Simulation summary

fluorinated (111) face of bixbyite-structured Y2O3 carrying 3.1 bridging fluorine atoms per square nanometer, surface Y atom (bonded to 5 O, and to Cl of the adsorbate; 1.4 Å below the adsorbate-free surface's top heavy atom) beside reacted MoO2Cl2 (split into ClMoO2 (on O and Y) and Cl (on Y)), coverage 0.52 per nm² | r2SCAN ΔSCF on r2SCAN+rVV10 geometries (remark: its lab check passed, but had no case like this; its calibration, in a metal, may not carry over; other products may be lower; less sure for a transition metal in a compound) | binding energy Eb of the yttrium 3d5/2 level with respect to the vacuum level of the surface without adsorbates (calibrated to one measured line): 161.38 eV